Computed values

hydroxylated monoclinic HfO2 (001) facet with 7.6 μ-OH groups per nm², surface Hf atom (bonded to 6 O, and to Cl of the adsorbate; 1.1 Å below the adsorbate-free surface's top heavy atom) beside the adsorbed product of the step O-H* + AlMe2Cl → O-AlMeCl* + CH4, coverage 0.95 per nm²; PBEsol ΔSCF on r2SCAN+rVV10 geometries (remark: its lab check passed, but had no case like this; the product may have lower forms; less sure for a transition metal in a compound); core-level Hf 4f7/2 binding-energy shift (relative to the substrate's own line) 0.04 eV